DFT results

- Zr<sub>2</sub>W<sub>2</sub>C<sub>3</sub> (R3m), Cl atom occupying a C lattice site (site 2 of 3), on 1 of 12 sublattice sites: DFT (r2SCAN) cell parameter a 3.218 Å, cell length c 30.86 Å, ⟨d<sub>NN</sub>⟩ (dopant site, 6-fold coordination) 2.547 Å, lattice volume change on a per-atom basis 3.853 %
- NbP (Imm2), Sn atom occupying a P lattice site (site 1 of 2), 1-in-18 doping, with -3% equibiaxial strain parallel to (100): rSCAN (remark: doubtful: it includes the strain energy of another functional's geometry) ΔE<sub>sub</sub> 3.91 eV
- In2GaAlO6 (P-6m2), neutral Al-on-In antisite, 30-atom cell, from the pure elements: DFT (LDA) (remark: doubtful: it includes the strain energy of another functional's geometry) ΔE<sub>f</sub> -3.09 eV
- Pb2SeS (P4/mmm): DFT (PBEsol) mean atomic volume 28.4 Å³ per atom